At the r2SCAN level, Zr2(CN2)N2 in P-3m1, no. 164 (species: N2) shows a mean ΔE for complete N2 loss of 3.38 eV per molecule and a theoretical weight loss on complete N2 release of 22.4 %.